First-principles data

crystal  space group  functional  lowest optical phonon frequency at Γ (imaginary shown as negative) [cm⁻¹]
RuAl2  Fm-3m  GGA-PBEsol  262.8
Sr₂Mg₂HfScAu₄  C222  HSE  52.90
CsPdBr3  C2/m  GGA-PBEsol  22.78
MgLaZn  P6̄2m  r²SCAN  73.37